Computed values

r2SCAN+U gives Na5FeO4 (Pbca) a first-neighbor distance r(Fe–O) of 1.88 angstrom and a first-neighbor distance r(Na–O) of 2.22 angstrom.
DFT-r2SCAN predicts that La3Pd2PtIn3 (P-62m) has a 5d orbital population per La atom (occupied states) of 2.1, a centre of gravity of the occupied La 5d states with respect to the Fermi energy of -2.25 eV, a 4f orbital population per La atom (occupied states) of 0.2, a centre of gravity of the occupied La 4f states with respect to the Fermi energy of -1.72 eV, a 4d orbital population per Pd atom (occupied states) of 9.2 and a centre of gravity of the occupied Pd 4d states with respect to the Fermi energy of -3.27 eV.
DFT-r2SCAN predicts that MnIn2AlS6 (C2/c) has a 3p orbital population per S atom (occupied states) of 4.7 and a normalized first moment of the occupied S 3p projected density of states about the VBM of -2.71 eV.
DFT-r2SCAN gives Fr2RbYF6 (Fm-3m) a 4p orbital population per Rb atom (occupied states) of 6.0, a normalized first moment of the occupied Rb 4p projected density of states about the VBM of -6.28 eV, a 4d orbital population per Y atom (occupied states) of 1.0, a normalized first moment of the occupied Y 4d projected density of states about the VBM of -1.13 eV, a 2p orbital population per F atom (occupied states) of 5.7 and a normalized first moment of the occupied F 2p projected density of states about the VBM of -0.49 eV.
DFT-r2SCAN predicts that VW2Cr (P4/mmm) has a L* (CIELAB colour) of 81, a CIELAB a* (+ red, − green) of -1, a CIELAB b* of 1 and a C*_ab of 1.
DFT-r2SCAN predicts that LuAM (LuAM) has a 44 component of the elastic stiffness tensor in Voigt notation of 72.9 GPa, a 55 component of the elastic stiffness tensor in Voigt notation of 76.1 GPa, a 66 component of the elastic stiffness tensor in Voigt notation of 75.8 GPa, a 15 component of the elastic stiffness tensor in Voigt notation of 10.5 GPa, a 25 component of the elastic stiffness tensor in Voigt notation of -3.4 GPa and a 35 component of the elastic stiffness tensor in Voigt notation of 5.6 GPa.
r2SCAN+rVV10 predicts that Ba4AsSBr2 (P2/m) has an average interband contribution to Im(ε) in the 800–2500 nm range of 0.19.
r2SCAN+U predicts that Ca2MnAlO5 (Ima2) has a ρλ along the worst axis of 117 ×10⁻¹⁶ Ω m² and a degree of transport spin polarisation of 100 %.
DFT-r2SCAN predicts that Ba3ZnRuIrO9 (P-3m1) has an E(VB) − E(VB−1) in the spin channel of the valence-band maximum of 0.01 eV.
DFT-HSE06 gives Pb2HgCrO6 (P-1) a calculated smallest valence-to-conduction band separation at the same k-point of 2.78 eV, a calculated band-gap energy (incl. SOC) of 2.77 eV and a calculated minimum direct band gap with spin-orbit coupling of 2.78 eV.
r2SCAN+rVV10 gives MgIn4GeSe8 (R3m) an atomic volume of 26.0 Å3/atom.
DFT-r2SCAN predicts that La2Pt4ZnGe3 (P-4m2) has a calculated E_g of 0.00 eV.
DFT-r2SCAN gives LaAu2Zn6 (P4/mmm) a reflectance at a wavelength of 450 nm of 68 %, a reflectance at a wavelength of 550 nm of 72 %, a reflectance at a wavelength of 633 nm of 64 % and a reflectance at a wavelength of 650 nm of 62 %.
DFT-r2SCAN gives RbAlF4 (I4/mcm) an energy spacing of the two uppermost valence bands of 0.00 eV.
DFT-r2SCAN gives CrMnIr4Ga2 (P4/mmm) an orbital-resolved DOS at E_F for Cr 3d (eV⁻¹ per Cr atom) of 0.94, an orbital-resolved DOS at E_F for Mn 3d (eV⁻¹ per Mn atom) of 0.095, an orbital-resolved DOS at E_F for Ir 5d (eV⁻¹ per Ir atom) of 0.49, an orbital-resolved DOS at E_F for Ga 4s (eV⁻¹ per Ga atom) of 0.005 and an orbital-resolved DOS at E_F for Ga 4p (eV⁻¹ per Ga atom) of 0.051.
DFT-r2SCAN predicts that Na2LiPdF6 (P21/c) has an effective density of states in the valence band at 300 K of 3.1e+20 cm⁻³, an E(VB) − E(VB−1) in the spin channel of the valence-band maximum of 0.00 eV and an energy distance to the opposite-spin VBM of 1.10 eV.
DFT-r2SCAN gives Fe5Ni4 (I4/mmm) a 3d orbital population per Fe atom (occupied states) of 6.7, a centre of gravity of the occupied Fe 3d states with respect to the Fermi energy of -3.04 eV, a 3d orbital population per Ni atom (occupied states) of 8.8 and a centre of gravity of the occupied Ni 3d states with respect to the Fermi energy of -2.32 eV.
r2SCAN+U gives Ni2CoTeO6 (R3) an electron eff. mass (ab plane) of 0.41 m0 and an electron mass parallel to the c-axis of 0.42 m0.
DFT-r2SCAN predicts that ScMgCu4Al2 (P4/mmm) has an average volume of scandium atoms by Bader partitioning of 10.2 Å^3, an average volume of magnesium atoms by Bader partitioning of 5.4 Å^3, an average volume of copper atoms by Bader partitioning of 18.7 Å^3 and an average volume of aluminum atoms by Bader partitioning of 11.9 Å^3.
DFT-r2SCAN predicts that Co3Ir (I4/mmm) has a real part of the dielectric function at 633 nm of -7.0 and an Im(ε) at 633 nm of 26.
r2SCAN shifted to the HSE06 gap gives Rb3P6N11 (P4132) a refractive index n (λ → ∞) of 1.83, a clamped-ion dielectric permittivity ε(∞) of 3.36, a n(589 nm) of 1.86, a constringence of 48, a photon energy at which the direct absorption coefficient reaches 1 μm⁻¹ of 5.89 eV and a calculated optical absorption onset relative to E_g of 0.57 eV.
r2SCAN+rVV10 predicts that KNaBeCl4 (P21/m) has an electron effective mass m_n* (density of states) of 0.43 m0, an effective DOS N_c (T = 300 K) of 7.1e+18 cm⁻³, an energy difference between the first and second conduction bands of 1.34 eV, a m_h of 3.2 m0, a hole DOS effective mass of 4.3 m0 and an effective density of states in the valence band at 300 K of 2.2e+20 cm⁻³.
r2SCAN+rVV10 gives Tl2BrF3 (C2/m) an electron effective mass of 0.65 m0.
r2SCAN+U predicts that NaCa3Mg3FeSi8O24 (P2) has a V_zz at the Na nucleus of 1.14 ×10²¹ V/m², a sodium electric field gradient (EFG) asymmetry parameter of 0.41, a Na NQCC (absolute value) of 2.87 MHz, a highest pure quadrupole resonance frequency of sodium of 1.48 MHz, a V_zz at the Fe nucleus of -2.10 ×10²¹ V/m² and an iron electric field gradient (EFG) asymmetry parameter of 0.35.